At the the filling of voids (a learned potential's choice of filling) level, CaLaBi (I4/mmm) (element: F) shows a F atoms taken up per formula unit of 1.